Br/Al(100) with 9.4 Br atoms nm⁻² adsorbed on the originally clean surface (1.27 nm² cell) was studied in rev-vdW-DF2//r²SCAN+rVV10 (remark: a rebuilt layer, which a real surface needn't reach; r2SCAN+rVV10 missed its lab check on level shifts), where its work function equals 5.48 eV and its change in work function from the unmodified surface equals 1.04 eV. Within r²SCAN on HSE06 geometries, the cadmium-vacancy pair ($\mathrm{Cd_{Ga}}$–$\mathrm{V_{P}}$) in cubic GaP (charge +1, spin 1/2, about Cs symmetry, nucleus: Ga with 3 P at 2.32 Å, with the most spin, mean of 2 alike) (remark: this charge is never the stable one) is found to have a net spin on the atom (in its Voronoi cell) of 0.188 electrons. A surface Hf atom (bonded to 6 O and N, and to F of the adsorbate; 1.5 Å below the adsorbate-free surface's top heavy atom) beside intact adsorbed BF3 on aminated m-HfO$_2$(001) with 3.8 bridging NH$_2$/nm² and 3.8 bridging OH/nm² (coverage 0.95 per nm²) was studied in r²SCAN on r²SCAN+rVV10 geometries (remark: the surface is metastable, as it has a lower form), where its Bader charge of Hf (ground state) equals 2.66 e and its Bader charge of Hf (with the core hole, counting its charge) equals 2.79 e. Within DLPNO-CCSD(T)/CBS//B3LYP-D4 plus ωB97M-V/SMD solvation, the Si-Si bond-breaking attack of OH⁻(aq) on the SiF$_3$-SiH$_2$SiH$_3$ cluster model of silicon (3 further explicit waters, etchant at 1 mol/L, associative path) (remark: this method missed its lab check; no saddle was found, so a constrained structure stands in for it) is found to have a Gibbs energy of the first transition state relative to the separated reactants (Si-O forms, 25 °C) of 49.4 kJ/mol. the gas-phase insertion Pt(MeCp)(CH3)3 + SiF2 → Pt(SiF2CH3)(MeCp)(CH3)2 was studied in ωB97M-V//ωB97X-D3(BJ), where its Eckart tunneling factor at the highest transition state (100 °C) equals 1, its Eckart tunneling factor at the highest transition state (200 °C) equals 1, its Eckart tunneling factor at the highest transition state (300 °C) equals 1 and its Eckart tunneling factor at the highest transition state (400 °C) equals 1. An ordered monolayer of the silanetriol C11H27NO3Si (O-H* + R-Si(OH)3 → O-Si(OH)2R* + H2O, R = 11-aminoundecyl) on 4H-SiC(0001), with one OH on each top Si atom (4.07 molecules per nm², 1 per cell) was studied in rev-vdW-DF2 (remark: on the hexagonally stacked one of this polytype's two terraces; the silanes aren't cross-linked), where its number of gauche bonds in the tails equals 0 per cell, its mean number of bonds to the surface equals 1 per molecule and its bond length from the molecule's Si to the surface's O equals 1.66 Å. Within r²SCAN+rVV10, the etch step (*Si)3Si(OH) + HCl(g) → (*Si)2SiCl(OH) + *SiH (HCl breaking the Si-Si back bond) on Si(111), with one OH on each top Si atom (1.15 nm² cell) (remark: a proton is already shared or passed in the adsorbed state) is found to have a zero-point correction to the adsorption energy before reaction of 0.03 eV. The phosphorus-yttrium pair ($\mathrm{P_{Si}}$–$\mathrm{Y_{Hf}}$) in hafnon (HfSiO$_4$) (charge -1, spin 1/2, about C1 symmetry, nucleus: Hf with 8 O at 2.08 to 2.28 Å, 3.45 Å from the atom with the most spin) was studied in DFT-HSE06 (remark: this charge is never the stable one; the isotropic part lacks core polarization), where its isotropic ¹⁷⁷Hf hyperfine coupling a equals -7.05 MHz and its axial ¹⁷⁷Hf hyperfine coupling b (A∥ = a + 2b) equals 0.27 MHz. The reaction Si-C + CH3OH → Si-OCH3 + H-C of one molecule with one Si-C bond in Si$_{42}$C$_{10}$O$_{64}$ model of amorphous silicon oxycarbide containing 9 at.% carbon and no hydrogen (at one 1.92 Å bond picked as typical, with the attacked Si bonded to 2 O and 2 C, and the leaving C to 4 Si at angles of 100°, 110° and 113° to the bond) was studied in PBE0-D3(BJ) on r²SCAN+rVV10 geometries (remark: not checked against measurements; the glass is a bond-switching model), where its energy of the molecule beside the bond before it reacts (relative to the free gas and the empty glass) equals -0.57 eV. An O atom (bonded to 1 In and 3 Zn at 1.95 to 2.12 Å) in amorphous In-Zn oxide (In:Zn = 1:2) (defect-free, quenched sample 3) was studied in LAK on r²SCAN geometries (remark: such values missed their lab check; a learned potential made the glass), where its quadrupole coupling C_Q of ¹⁷O equals -2.09 MHz. A C atom (in C2H6Al; bonded to 3 H and Al; one of 2 alike) of the adsorbed product of the step O-H* + AlMe3 → O-AlMe2* + CH4 on hydroxylated α-quartz SiO$_2$(10-10) with 7.6 vicinal silanol groups per nm² (coverage 0.76 per nm²) was studied in HSE06 ΔSCF on r²SCAN+rVV10 geometries (remark: not checked against measurements; the product may have lower forms), where its core-level C 1s binding-energy shift (relative to C bonded to 3 H and Al in gaseous AlMe3) equals -0.87 eV. gaseous Zn(NH2) (name: amidozinc) was studied in G0W0@ωB97X-D3(BJ)//ωB97X-D3(BJ) (remark: not checked against measurements), where its binding energy of occupied level 7 (counted from the highest, with levels of like energy grouped) equals 17.1 eV, its binding energy of occupied level 8 (counted from the highest, with levels of like energy grouped) equals 17.2 eV and its binding energy of occupied level 9 (counted from the highest, with levels of like energy grouped) equals 25.5 eV. Within r²SCAN+rVV10, Pd single adatom on anatase TiO$_2$ (101), no adsorbates (remark: this method missed its lab check on metal adatoms) is found to have an adsorption energy from the free atom (negative if bound) of -2.101 eV. The zinc-vacancy pair ($\mathrm{Zn_{Cu}}$–$\mathrm{V_{O}}$) in cuprite Cu$_2$O (in its lowest form at each charge) was studied in DFT-r2SCAN (remark: not checked against measurements), where its relaxation volume (charge -1, Fermi level at the valence band top) equals -14.0 Å³, its relaxation volume (charge -1, Fermi level at the conduction band bottom) equals -16.9 Å³, its slope of the formation energy with tensile biaxial strain in the (001) plane (charge -1, Fermi level at the valence band top, minimum over orientations) equals 25 meV/%, its slope of the formation energy with tensile biaxial strain in the (001) plane (charge -1, Fermi level at the valence band top, maximum over orientations) equals 32 meV/%, its slope of the formation energy with tensile strain under uniaxial stress along [110] (charge -1, Fermi level at the valence band top, minimum over orientations) equals -1 meV/% and its slope of the formation energy with tensile strain under uniaxial stress along [110] (charge -1, Fermi level at the valence band top, maximum over orientations) equals 14 meV/%. The ligand transfer F* + SiF3Cl → Cl* + SiF4, which hands Cl to a top Li atom (originally bonded to 5 F) on (100) LiF surface (1.18 nm² cell) was studied in RPBE//r²SCAN+rVV10 (remark: not checked against measurements), where its adsorption energy before reaction (negative if bound) equals 0.48 eV, its reaction energy (from the separated reactants to the separated products) equals -0.02 eV, its reaction energy (from the separated reactants to the adsorbed products, before desorption) equals 0.25 eV and its desorption energy of the gaseous product equals -0.27 eV. The gallium-nitrogen pair ($\mathrm{Ga_{As}}$–$\mathrm{N_{As}}$) in zincblende GaAs (F-43m, No. 216) (charge +1, spin 1/2, about C1 symmetry, nucleus: Ga with 3 Ga at 2.46 to 2.56 Å, part of the defect and with the most spin) was studied in DD-PBE0 on HSE06 geometries, where its net spin on the atom (in its Voronoi cell) equals 0.227 electrons. Within r²SCAN with semicore states, an O atom (bonded to 3 Ga at 1.83 to 1.91 Å) in amorphous Ga2O3 (defect-free, quenched sample 8) (remark: such values missed their lab check; a learned potential made the glass) is found to have a quadrupole coupling C_Q of ¹⁷O of 5.75 MHz. Within harmonic transition-state theory on RPBE//rev-vdW-DF2, *CH$_2$CH(CH)O → *CHCH(CH)O + *H over Rh(100) is found to have a log10 of the forward rate constant in s⁻¹ (200 °C) of 6.5, a log10 of the forward rate constant in s⁻¹ (300 °C) of 7.7, a log10 of the forward rate constant in s⁻¹ (400 °C) of 8.5 and a log10 of the backward rate constant in s⁻¹ (300 °C, per site at unit coverages) of 8.2. Within optB88-vdW//rev-vdW-DF2, COOH adsorbed on the (111) face of iridium already covered with 1.9 cyclopentadienyl ligands per square nanometer (1.61 nm² cell) (remark: the same calculation in rev-vdW-DF2 missed its lab check on clean surfaces; the layer has a lower arrangement that the search missed; the clean surface's cell may differ in width) is found to have a change in adsorption energy from the clean surface (positive if weaker) of -0.03 eV. reconstructed F/NH-containing amorphous Si$_3$N$_4$ with 5.2 nm⁻² of adsorbed HF (1.16 nm² cell) was studied in r²SCAN+rVV10 (remark: a rebuilt layer, which a real surface needn't reach; one patch of a glass that a learned potential made), where its mean Bader charge before the modification (surface N bonded to 1 H of the added atoms) equals -2.38 e, its mean Bader charge after the modification (surface N bonded to 1 H of the added atoms) equals -2.01 e, its mean length of the intact back bonds to Si before the modification (surface N bonded to 1 H of the added atoms) equals 1.754 Å and its mean length of the intact back bonds to Si after the modification (surface N bonded to 1 H of the added atoms) equals 1.729 Å. an O vacancy with 2 N in place of 2 O beside it near the interface of amorphous HfO2 on amorphous In3GaZn2O8 (0.5 Å into the amorphous In3GaZn2O8 from interface 1) was studied in DFT-HSE06 (remark: one site in one model; involves a charge at which two N have bonded as N2 or its anion; the defect moves or rebonds away from this site), where its net spin moment (charge state +6) equals 0.00 μB. Within TASK on r²SCAN geometries, SiGe (F-43m) with Tl replacing 1.56% of the Si atoms (3.7×10²⁰ cm⁻³) (ordered alloy, periodic array of neutral dopants, at the undoped r2SCAN lattice, no spin-orbit coupling) (remark: the same calculation in HSE06 missed its lab check) is found to have an optical effective mass (undoped host with as many holes in rigid bands) of 0.273 m_e and a unscreened plasma energy (undoped host with as many holes in rigid bands) of 1.36 eV. An O atom (bonded to 3 In and 1 Zn at 2.01 to 2.23 Å) in amorphous indium gallium zinc oxide with an atomic ratio of In:Ga:Zn = 5:1:6 (defect-free, quenched sample 7) was studied in r²SCAN with semicore states (remark: such values missed their lab check; a learned potential made the glass), where its quadrupole coupling C_Q of ¹⁷O equals -2.23 MHz. Within binary-encounter-Bethe (BEB) theory on G0W0 levels//ωB97X-D3(BJ), gaseous ZnMe(vinyl) (name: methyl(vinyl)zinc) (remark: not checked against measurements) is found to have a total electron-impact ionization cross section at 10 eV of 0.0440 Å², a total electron-impact ionization cross section at 12 eV of 0.657 Å², a total electron-impact ionization cross section at 15 eV of 1.91 Å², a total electron-impact ionization cross section at 20 eV of 4.34 Å², a total electron-impact ionization cross section at 30 eV of 7.86 Å² and a total electron-impact ionization cross section at 50 eV of 10.8 Å².